Formula & Symmetry & System & Functional & Remark & Result \\
\hline
P-4m2 Si3Ge with 7.5×10²⁰ Zn atoms/cm³ occupying 2.08% of the Si positions & - & ordered alloy, periodic array of neutral dopants, site beside 2 Si and 2 Ge, at the undoped r2SCAN lattice, site symmetry mm2, no spin-orbit coupling & HSE06 on r²SCAN geometries & this method missed its lab check; another form is close in energy, and other methods may prefer it & calculated change in E_g with doping (host-like valence edge to host-like conduction edge) -0.234 eV \\
Si2N2O & Cmc21 & complex formed by a B atom occupying a Si lattice site and a B atom occupying a Si lattice site, charge -1, spin 1/2, about C1 symmetry, nucleus: O with 1 B at 1.47 Å and 1 Si at 1.61 Å, 2.51 Å from the atom with the most spin & hybrid DFT (HSE06) & - & p-orbital spin population in the atom's PAW sphere 0.022 electrons \\
4H-SiC (space group P6₃mc) in which O replaces 2.78% of the Si atoms (1.3×10²¹ cm⁻³) & - & periodic array of neutral dopants, site beside 4 C (hexagonal), at the undoped r2SCAN lattice, site symmetry m, no spin-orbit coupling & HSE06 on r²SCAN geometries & not checked against measurements; another form is close in energy, and other methods may prefer it & dopant-induced energy shift of the lowest level arising from conduction-band-edge splitting in the majority-spin channel 0.090 eV; fraction of the majority-spin conduction-band-edge spectral weight in the lowest of its split levels 61 %; change in energy on doping of the second-lowest component of the split majority-spin conduction band edge 0.346 eV; spectral weight of the second-lowest CBM-derived level (majority spin) 33 % \\
amorphous 1:1:4 indium-gallium-zinc oxide & - & H atom (neighbours Ga at 1.68 Å (which has 3 O), Zn at 1.75 Å (3 O); nearest O at 2.78 and 2.83 Å) at an O vacancy holding one H (charge 0; as H on metal; the missing O was bonded to 1 Ga and 2 Zn; nearest metals Ga at 1.9 Å, Zn at 2.0 Å, Zn at 2.3 Å, In at 2.8 Å and Zn at 3.5 Å) & DFT (r2SCAN) & a learned potential made the glass; it may ionize in a larger cell; this form is never the stable one in HSE06 & s contribution to the local spin moment in the PAW sphere 0.013 electrons \\
SiH2Cl2 adsorbed on Si-terminated IrSi(011) (axes b < a < c) with 10.2 F per nm² adsorbed beforehand & - & 1.57 nm² cell & r²SCAN+rVV10//rev-vdW-DF2 & the same calculation in rev-vdW-DF2 missed its lab check on clean surfaces; the surface itself rearranges; the layer rearranges into a lower form than its reference; an adsorbed state may be short-lived; it may split as it lands; the layer has a lower arrangement that the search missed; the search may have missed a lower arrangement of the layer; may include a further rebuilding of the surface; it binds differently on the clean surface & ΔE_ads relative to the clean surface (positive = weaker adsorption) 0.32 eV \\
amorphous Al2O3 with fluorine, reconstructed & - & one impact of a neutral 15 eV Ar atom, incident along the normal, aimed at a point 0.1 Å from the highest Al atom, on a line that passes 0.84 Å from F 1.3 Å above the top and 0.10 Å from Al at the top, slab at 0 K, depths below the host's highest atom, negative above it & r²SCAN molecular dynamics & one trajectory, not a mean; a learned potential made the glass & total kinetic energy of the slab atoms after 267.2 fs 4.86 eV \\
OH-functionalized amorphous SiO2 (4.1 groups/nm²) & - & reaction O-H* + O-Al(acac)2* → (O)2Al(acac)* + Hacac (later ligand exchange; following O-H* + Al(acac)3 → O-Al(acac)2* + Hacac; the grafted Al is bonded to one O of the surface), 1.45 nm² cell & r²SCAN+rVV10 & not checked against measurements; one patch of a glass that a learned potential made & reaction energy to the separated products, at the best site found 1.67 eV \\
hydroxylated monoclinic HfO2(-111) with terminal and bridging OH densities of 2.3 and 2.3 nm⁻² respectively & - & band of the O-H stretch of OH bonded to Hf (one mode per cell) at the reacting site before the step OH* + MeSO3H → O3SMe* + H2O, 1.3 nm² cell & r²SCAN+rVV10 & - & average bond length for the stretching mode 0.961 Å; bond-parallel Cartesian force constant k_∥ between the two bonded atoms 49.7 eV/Å² \\
H loss from adsorbed CH3OH to give CH3O* and H* on Ir(111) after preadsorption of 1.9 C5H5 per nm² & - & 1.61 nm² cell & r²SCAN+rVV10//rev-vdW-DF2 & the same calculation in rev-vdW-DF2 missed its lab check on clean surfaces' barriers; the layer has a lower arrangement that the search missed & activation energy from the adsorbed reactant 0.57 eV; E_a,rev (from separately adsorbed products) 0.78 eV \\
clean TiN(100) surface & - & C atom (bonded to 3 H and C; one of 4 alike) of intact adsorbed Si(OEt)4, coverage 0.86 per nm² & PBEsol ΔSCF on r²SCAN+rVV10 geometries & its lab check passed, but had no case like this; the hole is probably overscreened in this small cell & C 1s BE (vs. E_F, one-point calibration to experiment) 286.03 eV \\
nonpolar orthorhombic Pbcn polymorph of Hf0.5Zr0.5O2 in which Y occupies 3.12% of the metal positions and F occupies 1.56% of the anion positions & - & stress-free, one quasi-random Zr16Hf15YO63F cell & r²SCAN+rVV10 & - & volume/cation 36.76 Å^3 \\
GaN & - & complex formed by a Ca atom occupying a Ga lattice site and a F atom occupying a N lattice site, charge 0, spin 1/2, about C1 symmetry, nucleus: N with 4 Ga at 1.93 to 1.95 Å, 4.84 Å from the atom with the most spin & PBEsol on HSE06 geometries & this charge is never the stable one & isotropic ¹⁴N hfcc 6.35 MHz; dipolar hyperfine coupling T of ¹⁴N (A∥ = A_iso + 2T) 0.57 MHz; e²Qq/h (¹⁴N) -0.16 MHz; site spin magnetisation (Voronoi-cell integration) 0.013 electrons \\